Simulation summary

Crystal	Space group	System	Theory	Remark	Largest single-site spin moment (m_max) [μ_B]
EuCl2	Pnma	(010) surface, 6.6 Å film	vdW-DF2	-	6.654
Ba3NiO4	R-3c, no. 167	-	AM05	-	1.247
CdNiF4	-	film with its surfaces parallel to the (010) planes, ~10 Å thick ({110} of the parent tetragonal lattice)	HSEsol	-	1.790
BaIrPdO6(11-20) surface	P312, no. 149	slab thickness = 5.2 Å	r2SCAN	-	0.425
NaAl23N24	R3	-	SOGGA	-	0.326
ZnVO3(001) surface	P-1, no. 2	slab thickness = 10.0 Å	vdW-DF-C09	-	0.978
Li3IrO4	P-1, no. 2	-	GAM	-	1.058
Ti6WO12(11-20) surface	R-3, no. 148	slab thickness = 9.0 Å	PBEsol	-	0.512
M-GdNbO4	-	Ru replacing Nb, on 1 of 4 sublattice sites	LDA+U	-	6.862
NiZnGeO4	Cmcm	-	PBEsol	not the ground state	1.590
SmOF	Pnma	(001) surface, 3.4 Å film	PBEsol	-	4.909
double perovskite Ca2FeOsO6(010) surface	P21/c, no. 14	slab thickness = 8.3 Å	r2SCAN	-	3.942
K2H6CoP2O8	C2/m, no. 12	-	r2SCAN+rVV10	-	2.663
BaLaNiBiO6	Cm	neutral O vacancy (site 3 of 4), 30-atom cell	PBEsol	-	0.696
K2H2VOF5	C2/c, no. 15	-	PBEsol	-	1.576
V4AlSe8(001) surface	F-43m, no. 216	slab thickness = 15.1 Å	r2SCAN	-	1.868